DFT results

Within LDA, NiSi in P4/mmm, #123 is found to have an electronic density of states near the Fermi level (within about 0.2 eV) of 0.442 states/eV per atom and an average band velocity magnitude at E_F of 4.586 10⁵ m/s. Within r²SCAN+D3(BJ), an In_Cd center in Fr2CdTe2 in Ibam, #72 (substituted fraction x = 1/6) is found to have a net spin magnetic moment per cell of 1 μB and a maximum atom-resolved spin moment of 0.203 μB. Within GGA-PBEsol, a (1 1 0)-oriented surface of B2 ScIr (slab thickness = 13.5 Å) is found to have a specific surface energy of 2.01 J/m2. Ga6NP4As in R3 was studied in r²SCAN, where its ΔH_f equals -0.43 eV/atom.